Simulation summary

compound & space group & case & functional & remark & ΔE_f [eV] \\
\hline
ordered In0.5Al0.5P0.5Sb0.5 & R3m & neutral missing P atom (v_P) (next to 4 Al), 32-atom cell, μ_i = μ_i(pure element) & LDA & doubtful: it includes the strain energy of another functional's geometry & 3.40 \\
BeCd2Zn5Te8 & R3m & neutral missing Te atom (v_Te) (site 3 of 8), 48-atom cell, μ_i = μ_i(pure element) & r2SCAN & - & 3.05 \\
Zr10MnSb5 & C2 & neutral missing Zr atom (v_Zr) (15-fold site), 32-atom cell, μ_i = μ_i(pure element) & PBEsol & - & 2.41 \\
TiTaFeCo & F-43m & neutral missing Ta atom (v_Ta), 32-atom cell, μ_i = μ_i(pure element) & PBEsol & - & 2.28 \\
YHf2Zr3N6 & P-1 & neutral Zr vacancy (site 2 of 2), 36-atom cell, from the pure elements & r2SCAN & - & 2.31 \\
CaLa5S8 & I-4 & neutral S vacancy (site 1 of 2), 28-atom cell, from the pure elements & optPBE-vdW & doubtful: it includes the strain energy of another functional's geometry & 4.42 \\
Mo2VReTe8 & Imm2 & neutral missing Te atom (Va_Te) (site 3 of 4), 24-atom cell, μ_i = μ_i(pure element) & rVV10 & - & 2.69 \\
Sr2CuP2O8 & C2/m & neutral interstitial O (O_i), 26-atom cell, μ_i = μ_i(pure element) & SevenNet-0+D3(BJ) (machine-learned potential) & not the ground state & 1.67 \\
Ca2AgZn4Ge3 & P-4m2 & neutral missing Ge atom (v_Ge) (4-fold site), 30-atom cell, μ_i = μ_i(pure element) & BEEF-vdW & doubtful: it includes the strain energy of another functional's geometry & 0.97 \\
Pb3Cd2S5 & C2/m & neutral Cd-on-Pb antisite (Cd_Pb) (site 2 of 2), 30-atom cell, μ_i = μ_i(pure element) & SevenNet-0 (machine-learned potential) & - & 0.14 \\
ordered Sn0.4375Ge0.375Si0.1875 & Pm & neutral Sn-on-Si antisite (Sn_Si) (site 1 of 3), 32-atom cell, μ_i = μ_i(pure element) & PBEsol & - & -0.09 \\
AgCu4Al3 & Pmma & neutral Ag-on-Al antisite (site 1 of 3), 32-atom cell, from the pure elements & MACE-MPA-0 (machine-learned potential) & - & 0.64 \\
MoCu3Se4 & P-43m & neutral Se vacancy, 32-atom cell, from the pure elements & MACE-MPA-0 (machine-learned potential) & - & 2.57 \\
HfZrCu2Sn4 & P4mm & neutral Zr-on-Cu antisite, 32-atom cell, from the pure elements & r2SCAN & doubtful & 0.76 \\
CaCr2B6 & Immm & neutral missing Cr atom (v_Cr), 27-atom cell, μ_i = μ_i(pure element) & BEEF-vdW & doubtful: it includes the strain energy of another functional's geometry & 2.99 \\
Sr2Rh4Ga3Sn & P-4m2 & neutral Sn-on-Ga antisite (5-fold site), 30-atom cell, from the pure elements & r2SCAN & - & 0.13 \\
WTiMo2Te8 & P-6m2 & neutral missing W atom (v_W), 48-atom cell, μ_i = μ_i(pure element) & r2SCAN+rVV10 & - & 2.64 \\
Sr4PtPd5P6 & Immm & neutral interstitial Sr (Sr_i), 32-atom cell, μ_i = μ_i(pure element) & r2SCAN+SOC & doubtful: it includes the strain energy of another functional's geometry & 3.34 \\
SrAgAl6 & P4/mmm & neutral missing Al atom (v_Al) (5-fold site), 32-atom cell, μ_i = μ_i(pure element) & PET-MAD-S 1.6 (machine-learned potential) & - & 1.26 \\
CuMnSnSe4 & Imma & neutral Sn-on-Mn antisite (Sn_Mn), 28-atom cell, μ_i = μ_i(pure element) & GAM & doubtful: it includes the strain energy of another functional's geometry & 1.33 \\
hafnium nitride (HfN) & P6_3/mmc & neutral interstitial N (N_i), 36-atom simulation cell, N-rich chemical potentials & PBEsol & - & 3.00 \\
Y3Cu2Ga7 & R-3m & neutral missing Ga atom (v_Ga) (6-fold site), 48-atom cell, μ_i = μ_i(pure element) & PBEsol & - & 1.55 \\
NaTi5Se8 & C2/m & neutral interstitial Na (Na_i), 28-atom cell, μ_i = μ_i(pure element) & LDA & doubtful: it includes the strain energy of another functional's geometry & -0.91 \\
ordered GaP0.8Sb0.2 & Cm & neutral Sb-on-P antisite (Sb_P) (site 4 of 4), 30-atom cell, μ_i = μ_i(pure element) & LDA & doubtful: it includes the strain energy of another functional's geometry & 0.53 \\
CoTeBr & Cm & neutral missing Br atom (v_Br), 36-atom cell, μ_i = μ_i(pure element) & PET-OMat-S (machine-learned potential) & doubtful: it includes the strain energy of another functional's geometry & 1.95 \\
La4AlSn3 & Pmm2 & neutral missing La atom (v_La) (next to 1 Al and 6 Sn), 32-atom cell, μ_i = μ_i(pure element) & PBEsol & - & 2.82 \\
Cd4AsSe2I & I-42m & neutral missing I atom (v_I), 32-atom cell, μ_i = μ_i(pure element) & PET-OMat-S (machine-learned potential) & - & 2.17 \\
ZrTaCo4 & F-43m & neutral Zr vacancy, 24-atom cell, from the pure elements & PBEsol & - & 2.81 \\
TiSi4C5 & I-4 & neutral missing Ti atom (v_Ti), 40-atom cell, μ_i = μ_i(pure element) & r2SCAN & - & 6.95 \\
Ba2RhIr3Sn4 & P-4m2 & neutral missing Sn atom (v_Sn) (site 3 of 3), 30-atom cell, μ_i = μ_i(pure element) & r2SCAN & - & 3.12 \\
Mg2HfPd9 & P4/mmm & neutral Pd vacancy (site 2 of 4), 48-atom cell, from the pure elements & HSE06 & doubtful: it includes the strain energy of another functional's geometry & 1.35 \\
GaAl2AsSb2 & Cm & neutral Sb-on-Al antisite (next to 1 As and 3 Sb), 36-atom cell, from the pure elements & PBEsol & - & 1.93 \\